{"formula": "tetragonal lead titanate", "case": "P(O) center, on the 2c site with 2 Ti neighbours at a mean 1.97 Å", "xc": "DD-RSH-CAM", "remark": "this method missed its lab check", "(5+/1-) level relative to the valence band maximum [eV]": 2.09, "(5+/1-) level's depth below the conduction band minimum [eV]": 1.77}
{"formula": "fluorite calcium fluoride", "case": "Co(i) center", "xc": "HSE06 hybrid DFT", "remark": "a lower state may be missing; less sure for a partly filled d or f shell; a charge may not be stable; the host's gap may be too narrow; this method missed its lab check", "(1+/0) level relative to the valence band maximum [eV]": 8.12, "(1+/0) level's depth below the conduction band minimum [eV]": 1.32, "(0/1-) level relative to the valence band maximum [eV]": 8.32, "(0/1-) level's depth below the conduction band minimum [eV]": 1.12}
{"formula": "BiSbTe3", "sg": "P2/m", "case": "Sn(Te) center, an ordered alloy, on the 2n site with 1 Sb + 2 Bi neighbours at a mean 3.04 Å", "xc": "HSE06 hybrid DFT", "remark": "an unsure finite-size correction; spin-orbit coupling matters here, and is left out; this method missed its lab check", "(0/2-) level relative to the valence band maximum [eV]": 0.22, "(0/2-) level's depth below the conduction band minimum [eV]": 0.41}
{"formula": "wurtzite beryllium oxide", "sg": "P63mc", "case": "Fe(Be) center", "xc": "r²SCAN with HSE06 band edges", "remark": "less sure for a partly filled d or f shell; the host's gap may be too narrow; this method missed its lab check", "(1+/0) level relative to the valence band maximum [eV]": 3.79, "(1+/0) level's depth below the conduction band minimum [eV]": 5.77, "(0/1-) level relative to the valence band maximum [eV]": 6.59, "(0/1-) level's depth below the conduction band minimum [eV]": 2.98, "(1-/2-) level relative to the valence band maximum [eV]": 8.71, "(1-/2-) level's depth below the conduction band minimum [eV]": 0.86}
{"formula": "diamond-cubic Ge", "sg": "Fd-3m", "case": "Mo on Ge's site, in its lowest form at each charge", "xc": "r2SCAN meta-GGA", "remark": "the spin is unsure; one charge would lose its carrier to a band", "(0/1-) level relative to the valence band maximum [eV]": 0.54, "pressure coefficient of the energy separation from the VBM up to the (0/-1) level [meV/GPa]": -6, "∂(E_CBM − ε(0/-1))/∂P [meV/GPa]": 53}
{"formula": "alpha-quartz SiO2", "sg": "P3221", "case": "As on Si's site next to Mg on Si's site, in its lowest form at each charge", "xc": "HSEsol", "remark": "not checked against measurements", "(0/1-) level relative to the valence band maximum [eV]": 2.12, "pressure coefficient of the energy separation from the VBM up to the (0/-1) level [meV/GPa]": -55, "∂(E_CBM − ε(0/-1))/∂P [meV/GPa]": 159}
{"formula": "magnesium cadmium telluride Mg3CdTe4", "sg": "P-43m", "case": "Y(Mg) center, an ordered alloy", "xc": "G0W0 from r²SCAN + r²SCAN+rVV10 relaxation energies", "remark": "the carriers may be the host's own; spin-orbit coupling matters here, and is left out; less sure for a partly filled d or f shell; the host's gap may be too narrow; not converged with the cell's size; not checked against measurements", "(1+/1-) level relative to the valence band maximum [eV]": 2.86}
{"formula": "monoclinic zirconia", "case": "K(Zr) center", "xc": "DD-RSH-CAM", "(1+/0) level relative to the valence band maximum [eV]": 1.89, "(1+/0) level's depth below the conduction band minimum [eV]": 4.43}
{"formula": "HZO", "sg": "Pc", "case": "Ta(Hf)–H(i) complex, net spin 0 μB at charge +2 and 1 μB at charge +1", "xc": "HSE06 hybrid DFT", "remark": "one charge is never the lowest (negative U); the pair isn't bound at some charges", "(2+/1+) level relative to the valence band maximum [eV]": 4.46, "(2+/1+) level's depth below the conduction band minimum [eV]": 1.15}
{"formula": "Mg substituting for S in free-standing monolayer 2H-MoS2", "xc": "r²SCAN+rVV10", "remark": "such values missed their lab check", "(0/1-) level relative to the valence band maximum [eV]": 1.67, "(0/1-) level's depth below the conduction band minimum [eV]": 0.10, "ε(0/-1) − E_vac [eV]": -4.49}
{"formula": "romarchite (tin monoxide)", "case": "Ta(i) center", "xc": "DD-RSH-CAM", "remark": "an unsure finite-size correction; a lower state may be missing; spin-orbit coupling matters here, and is left out; less sure for a partly filled d or f shell; a charge may not be stable; the host's gap may be too wide; this method missed its lab check", "(3+/2+) level relative to the valence band maximum [eV]": 0.21, "(2+/1+) level relative to the valence band maximum [eV]": 0.35, "(1+/0) level relative to the valence band maximum [eV]": 0.39}
{"formula": "silicon", "case": "N(Si)–Pt(Si) complex, net spin 0 μB at charge +1 and 1 μB at charge 0", "xc": "DD-r²SCAN", "remark": "one charge is never the lowest (negative U)", "(1+/0) level relative to the valence band maximum [eV]": 0.51, "(1+/0) level's depth below the conduction band minimum [eV]": 0.64}
{"formula": "hexagonal lanthanum oxide", "case": "Sn(La) center, net spin 0 μB at charge +1 and 1 μB at charge 0, in a metastable form at charge 0", "xc": "DD-r²SCAN", "remark": "one charge is never the lowest (negative U)", "(1+/0) level relative to the valence band maximum [eV]": 3.99, "(1+/0) level's depth below the conduction band minimum [eV]": 2.04}
{"formula": "boron nitride", "sg": "F-43m", "case": "S(N)–Si(B) complex, in its lowest form at each charge", "xc": "HSE06 hybrid DFT", "remark": "the pair may not be bound; not checked against measurements", "(1+/0) level relative to the valence band maximum [eV]": 4.72, "pressure coefficient of the energy separation from the VBM up to the (+1/0) level [meV/GPa]": 13, "∂(E_CBM − ε(+1/0))/∂P [meV/GPa]": -9}
{"formula": "carbon", "sg": "Fd-3m", "case": "Be(C)–V(C) complex, in its lowest form at each charge", "xc": "HSE06 hybrid DFT", "(1-/2-) level relative to the valence band maximum [eV]": 2.72, "pressure coefficient of the energy separation from the VBM up to the (-1/-2) level [meV/GPa]": 6, "∂(E_CBM − ε(-1/-2))/∂P [meV/GPa]": -1}
{"formula": "gallium nitride", "case": "Be(Ga)–Cd(Ga) complex, in its lowest form at each charge", "xc": "r2SCAN meta-GGA", "remark": "the pair may not be bound; not checked against measurements", "(1-/2-) level relative to the valence band maximum [eV]": 0.86, "pressure coefficient of the energy separation from the VBM up to the (-1/-2) level [meV/GPa]": 5, "∂(E_CBM − ε(-1/-2))/∂P [meV/GPa]": 30}
{"formula": "CuAu-type InGaAs2", "case": "Au(Ga) center, net spin 0 μB at charge 0 and 1 μB at charge -1", "xc": "HSE06 hybrid DFT", "remark": "the spin is unsure", "(0/1-) level relative to the valence band maximum [eV]": 0.31, "(0/1-) level's depth below the conduction band minimum [eV]": 0.32}
{"formula": "GaAl₇N₈ (gallium aluminum nitride)", "sg": "Cm, monoclinic", "case": "Bi-for-Al substitution, atomically ordered alloy, substitution at the 4b Wyckoff site, 4 neighbouring N atoms, average site–N distance 1.89 Å", "xc": "DD-RSH-CAM", "remark": "spin-orbit coupling matters here, and is left out", "(2+/1+) level relative to the valence band maximum [eV]": 2.51, "(2+/1+) level's depth below the conduction band minimum [eV]": 3.47, "(1+/0) level relative to the valence band maximum [eV]": 3.25, "(1+/0) level's depth below the conduction band minimum [eV]": 2.74}
{"formula": "ScAl7N8", "sg": "Cm", "case": "Ca on Sc's site, an ordered alloy", "xc": "HSE06 hybrid DFT", "remark": "a lower state may be missing; a charge may not be stable; the host's gap may be too narrow; not checked against measurements", "(2+/1+) level relative to the valence band maximum [eV]": 0.43, "(2+/1+) level's depth below the conduction band minimum [eV]": 4.92, "(1+/0) level relative to the valence band maximum [eV]": 0.53, "(1+/0) level's depth below the conduction band minimum [eV]": 4.82}
{"formula": "zinc-blende ZnS", "case": "V(S) center, net spin 0 μB at charge 0 and 1 μB at charge -1", "xc": "DD-r²SCAN", "(0/1-) level relative to the valence band maximum [eV]": 3.28, "(0/1-) level's depth below the conduction band minimum [eV]": 0.65}
{"formula": "beta-Ga2O3", "sg": "C2/m", "case": "Zr on Ga's site next to a vacancy of Ga, on the Ga site with 4 O neighbours at a mean 1.84 Å and the Ga site with 4 O neighbours at a mean 1.84 Å, net spin 2 μB at charge +2 and 1 μB at charge +1", "xc": "DD-r²SCAN", "remark": "the same atoms are lower as another defect; one charge is never the lowest (negative U); the pair isn't bound at some charges", "(2+/1+) level relative to the valence band maximum [eV]": 1.96, "(2+/1+) level's depth below the conduction band minimum [eV]": 3.58}
{"formula": "free-standing GaTe monolayer with an Al adatom", "xc": "dielectric-dependent range-separated hybrid r²SCAN", "remark": "the same atoms are lower as another defect; such values missed their lab check", "(1+/0) level relative to the valence band maximum [eV]": 1.95, "(1+/0) level's depth below the conduction band minimum [eV]": 0.88, "ε(+1/0) − E_vac [eV]": -4.14}
{"formula": "Ge4SeS3", "sg": "P-1", "case": "Sb on S's site, an ordered alloy, on the 2i site with 3 Ge neighbours at a mean 2.44 Å", "xc": "r²SCAN+rVV10 with HSE06 band edges", "remark": "this method missed its lab check", "(1+/1-) level relative to the valence band maximum [eV]": 0.29, "(1+/1-) level's depth below the conduction band minimum [eV]": 1.32}
{"formula": "rhombohedral Sb2Te3", "sg": "R-3m", "case": "interstitial As", "xc": "HSE06 hybrid DFT", "remark": "an unsure finite-size correction; a lower state may be missing; spin-orbit coupling matters here, and is left out; a charge may not be stable; this method missed its lab check", "(3+/1-) level relative to the valence band maximum [eV]": 0.13, "(3+/1-) level's depth below the conduction band minimum [eV]": 0.34}
{"formula": "zinc-blende GaP", "sg": "F-43m", "case": "Ni on Ga's site, in its lowest form at each charge", "xc": "HSE06 hybrid DFT", "remark": "the spin is unsure; not checked against measurements", "(0/1-) level relative to the valence band maximum [eV]": 0.35, "pressure coefficient of the energy separation from the VBM up to the (0/-1) level [meV/GPa]": 11, "∂(E_CBM − ε(0/-1))/∂P [meV/GPa]": -31, "measured": "GaP (F-43m): defect level above the valence band = 0.5 eV (for Ni, single acceptor (0/-))"}
{"formula": "zinc-blende SiGe", "case": "P(Ge)–V(Ge) complex, an ordered alloy, net spin 0 μB at charge +1 and 1 μB at charge 0, in a metastable form at charge 0", "xc": "HSE06 hybrid DFT", "remark": "the same atoms are lower as another defect", "(1+/0) level relative to the valence band maximum [eV]": 0.15, "(1+/0) level's depth below the conduction band minimum [eV]": 0.94}
{"formula": "zirconium silicate", "sg": "I41/amd", "case": "Co(i) center", "xc": "DD-RSH-CAM", "remark": "a lower state may be missing; less sure for a partly filled d or f shell; this method missed its lab check", "(3+/2+) level relative to the valence band maximum [eV]": 1.44, "(3+/2+) level's depth below the conduction band minimum [eV]": 6.56, "(2+/1+) level relative to the valence band maximum [eV]": 5.23, "(2+/1+) level's depth below the conduction band minimum [eV]": 2.77, "(1+/2-) level relative to the valence band maximum [eV]": 7.23, "(1+/2-) level's depth below the conduction band minimum [eV]": 0.76}
{"formula": "c-indium oxide", "case": "Te(O) center, net spin 1 μB at charge +1 and 0 μB at charge 0", "xc": "r2SCAN meta-GGA", "remark": "one charge is never the lowest (negative U); this method missed its lab check", "(1+/0) level relative to the valence band maximum [eV]": 1.45, "(1+/0) level's depth below the conduction band minimum [eV]": 0.22}
{"formula": "wurtzite cadmium selenide", "sg": "P63mc", "case": "Sc(Cd) center", "xc": "r²SCAN+rVV10 with HSE06 band edges + a hydrogenic model with r²SCAN's band mass", "remark": "spin-orbit coupling matters here, and is left out; less sure for a partly filled d or f shell; this method missed its lab check", "(1+/0) level relative to the valence band maximum [eV]": 1.57, "(1+/0) level's depth below the conduction band minimum [eV]": 0.02}
{"formula": "gallium aluminum phosphide Ga3AlP4", "sg": "P-43m", "case": "Ca(Al) center, an ordered alloy", "xc": "r²SCAN with HSE06 band edges + a polaron self-interaction correction", "remark": "not converged with the cell's size; may be too deep; this method missed its lab check", "(0/1-) level relative to the valence band maximum [eV]": 0.42, "(0/1-) level's depth below the conduction band minimum [eV]": 1.86}
{"formula": "monoclinic hafnium oxide", "case": "Sn(Hf)–Ta(Hf) complex, in its lowest form at each charge", "xc": "DD-r²SCAN", "remark": "its two charges lie on unlike sites or axes; not checked against measurements", "(1+/1-) level relative to the valence band maximum [eV]": 4.96, "pressure coefficient of the energy separation from the VBM up to the (+1/-1) level [meV/GPa]": 49, "∂(E_CBM − ε(+1/-1))/∂P [meV/GPa]": -41}
{"formula": "beta-silicon nitride", "case": "Fe(Si) center, in its lowest form at each charge", "xc": "DD-r²SCAN", "remark": "the spin is unsure; not checked against measurements", "(0/1-) level relative to the valence band maximum [eV]": 1.27, "pressure coefficient of the energy separation from the VBM up to the (0/-1) level [meV/GPa]": 0, "∂(E_CBM − ε(0/-1))/∂P [meV/GPa]": 14}